Crystal & Space group & Case & Theory & Remark & Isotropic ¹⁰⁷Ag hyperfine coupling a [MHz] & Axial ¹⁰⁷Ag hyperfine coupling b (A∥ = a + 2b) [MHz] \\
\hline
gallium nitride (GaN) & - & Ag$_\text{i}$, charge +2, spin 1/2, about Cs symmetry, nucleus: Ag with 5 N at 2.07 to 2.45 Å and 5 Ga at 2.35 to 2.57 Å, part of the defect, 2.07 Å from the atom with the most spin & r2SCAN on HSE06 geometries & transition-metal guests' couplings missed their lab check; the orbital term is left out, and may be large & -17.3 & -15.6 \\
monoclinic zirconium dioxide & P2$_{1}$/c, monoclinic & Ag$_\text{Zr}$, charge +2, spin 1/2, about C1 symmetry, nucleus: Ag with 6 O at 1.96 to 2.10 Å, part of the defect, 2.87 Å from the atom with the most spin & DD-PBE0 on HSE06 geometries & transition-metal guests' couplings missed their lab check; a lower, rearranged state exists & 2.77 & -0.21 \\